Calculations on C₁₃H₈Br₂O (Ccc2) with r2SCAN+rVV10 shifted to the HSE06 gap yield a refractive index n_a at 589 nm of 1.63, a refractive index at 589 nm for light polarized along b of 2.20 and a n (E ∥ c, λ = 589 nm) of 1.98.
With r2SCAN+rVV10 shifted to the HSE06 gap, we obtain for SbPSe3 (Pnma) a refractive index n_a at 589 nm of 4.69, a refractive index at 589 nm for light polarized along b of 5.89 and a n (E ∥ c, λ = 589 nm) of 4.70.
Calculations on KMnFe₂Br₈ (P1) with r2SCAN+U+rVV10 shifted to the HSE06 gap yield a n at 589 nm along the indicatrix axis 25° from the crystallographic c axis of 2.06, a refractive index n at 52° from [100] (λ = 589 nm) of 2.12 and a refractive index for 589 nm light polarised at an angle of 37° to the b-axis of 2.19.
With r2SCAN+rVV10 shifted to the HSE06 gap, we obtain for Li₂BaSiSe₄ (I4̄2m) a refractive index for 589 nm light polarised normal to the c axis of 2.36 and a n (E ∥ c, λ = 589 nm) of 2.34.
With r2SCAN+rVV10 shifted to the HSE06 gap, we obtain for C₁₇H₁₅N₃O₃ (Cc) a n at 589 nm along the indicatrix axis 9° from the crystallographic c axis of 1.79, a refractive index at 589 nm for light polarized along b of 1.83 and a 589 nm index of refraction with vibration direction approximately normal to (100) of 2.08.
Calculations on CuC₁₀N₃H₉Cl₂ (C2) with r2SCAN+rVV10 shifted to the HSE06 gap yield a refractive index n at 38° from [100] (λ = 589 nm) of 1.65, a refractive index at 589 nm for light polarized along b of 1.98 and a n at 589 nm along the indicatrix axis 43° from the crystallographic c axis of 2.13.
With r2SCAN shifted to the HSE06 gap, we obtain for Cs₂CaZnF₆ (P3̄m1) a refractive index for 589 nm light polarised normal to the c axis of 1.46 and a n (E ∥ c, λ = 589 nm) of 1.48.
With r2SCAN shifted to the HSE06 gap, we obtain for La₂SeSF₂ (P4mm) a refractive index for 589 nm light polarised normal to the c axis of 2.56 and a n (E ∥ c, λ = 589 nm) of 2.35.
Calculations on K₂SmTbO₄ (P2/m) with r2SCAN shifted to the HSE06 gap yield a refractive index at 589 nm normal to the ab plane of 1.79, a refractive index at 589 nm for light polarized along b of 1.88 and a refractive index n_a at 589 nm of 1.88.
Calculations on Ca₃Fe₃N₅ (P1̄) with r2SCAN shifted to the HSE06 gap yield a refractive index for 589 nm light polarised at an angle of 41° to the b-axis of 3.21, a refractive index for 589 nm light polarised at an angle of 49° to the b-axis of 3.32 and a n at 589 nm along the indicatrix axis 30° from the crystallographic c axis of 3.66.
With r2SCAN+U shifted to the HSE06 gap, we obtain for ScUO4 (P21/c) a n at 589 nm along the indicatrix axis 24° from the crystallographic c axis of 2.06, a refractive index at 589 nm for light polarized along b of 2.07 and a refractive index n at 46° from [100] (λ = 589 nm) of 2.23.
With r2SCAN+rVV10 shifted to the HSE06 gap, we obtain for LaGeSe₃ (P2₁/c) a refractive index n at 20° from [100] (λ = 589 nm) of 2.98, a refractive index at 589 nm for light polarized along b of 3.03 and a n at 589 nm along the indicatrix axis 54° from the crystallographic c axis of 3.06.
Calculations on CCl3F (Pbca) with r2SCAN+rVV10 shifted to the HSE06 gap yield a refractive index n_a at 589 nm of 1.70, a refractive index at 589 nm for light polarized along b of 1.66 and a n (E ∥ c, λ = 589 nm) of 1.61.
Calculations on AgIn₅Se₈ (P4̄2m) with r2SCAN+rVV10 shifted to the HSE06 gap yield a refractive index for 589 nm light polarised normal to the c axis of 2.85 and a n (E ∥ c, λ = 589 nm) of 2.98.
Calculations on PaSbS4 (C2/m) with r2SCAN+rVV10 shifted to the HSE06 gap yield an index of refraction for 589 nm light polarized perpendicular to the bc-plane of 2.65, a refractive index at 589 nm for light polarized along b of 3.38 and a n (E ∥ c, λ = 589 nm) of 3.55.
Calculations on Ca3TeO4Br2 (Amm2) with r2SCAN shifted to the HSE06 gap yield a refractive index n_a at 589 nm of 1.96, a refractive index at 589 nm for light polarized along b of 1.96 and a n (E ∥ c, λ = 589 nm) of 1.85.
With r2SCAN+rVV10 shifted to the HSE06 gap, we obtain for LiTl₂AsBr₆ (R3̄) a refractive index for 589 nm light polarised normal to the c axis of 2.48 and a n (E ∥ c, λ = 589 nm) of 2.47.
With r2SCAN+U shifted to the HSE06 gap, we obtain for CsMn₂O₄ (Pmmn) a refractive index n_a at 589 nm of 2.29, a refractive index at 589 nm for light polarized along b of 1.97 and a n (E ∥ c, λ = 589 nm) of 2.21.
With r2SCAN+rVV10 shifted to the HSE06 gap, we obtain for Cs₃Dy₂YS₆ (C2/m) a refractive index at 589 nm normal to the ab plane of 2.23, a refractive index n_a at 589 nm of 2.29 and a refractive index at 589 nm for light polarized along b of 2.29.
Calculations on ordered MnI₁.₅Br₀.₅ (P3m1) with r2SCAN+U+rVV10 shifted to the HSE06 gap yield a refractive index for 589 nm light polarised normal to the c axis of 2.23 and a n (E ∥ c, λ = 589 nm) of 2.16.
With r2SCAN shifted to the HSE06 gap, we obtain for La₂Zr₂O₇ (C2/m) a refractive index at 589 nm normal to the ab plane of 1.87, a refractive index at 589 nm for light polarized along b of 1.89 and a refractive index n_a at 589 nm of 1.90.
Calculations on NaU₃O₅S₃ (P6̄2m) with r2SCAN shifted to the HSE06 gap yield a refractive index for 589 nm light polarised normal to the c axis of 3.96 and a n (E ∥ c, λ = 589 nm) of 2.40.
With r2SCAN shifted to the HSE06 gap, we obtain for CaGa₂As₂ (P2/m) a refractive index n_a at 589 nm of 4.07, a refractive index at 589 nm for light polarized along b of 4.10 and a refractive index at 589 nm normal to the ab plane of 4.16.
With r2SCAN+rVV10 shifted to the HSE06 gap, we obtain for TlVCl₆ (R3̄) a refractive index for 589 nm light polarised normal to the c axis of 3.08 and a n (E ∥ c, λ = 589 nm) of 3.46.